compound & space group & case & theory & remark & energy of substitution [eV] \\
\hline
B2 RuAl & Pm-3m, no. 221 & vanadium substitutional on aluminum, 1-in-16 replacement & GGA-PBE & doubtful: it includes the strain energy of another functional's geometry & -0.03 \\
tetragonal WSi2 & I4/mmm, no. 139 & Zr_W, 1-in-9 replacement & GGA-PBE & - & 0.16 \\